When RuIrGa<sub>2</sub> [P4/mmm] is calculated with PET-OMAD-S (machine-learned potential), the lowest optical-branch frequency at the BZ center (negative for an imaginary mode) is 101.7 1/cm.